Crystal; Space group; System; Functional; Result
1T-HfSe2; P-3m1; -0.8% uniaxial strain along [11-20]; PET-OMAD-S+D3(BJ) (machine-learned potential); "elastic strain energy 0.450 meV per atom; stress along the uniaxial loading direction (positive for tension) -0.803 GPa"
zinc-blende ZnTe; -; [001]–[110] shear strain: +2.25%; LDA; "elastic strain energy 1.509 meV per atom; stress in shear 0.789 GPa"
Ge2N2O; Imm2; -0.8% biaxial strain in the (001) plane; PBEsol; "elastic strain energy 1.242 meV per atom; mean in-plane stress (negative in compression) -1.746 GPa"
hexagonal lithium peroxide; -; [0001]–[11-20] shear strain: +3%; PBEsol; "elastic strain energy 0.844 meV per atom; stress in shear 1.129 GPa"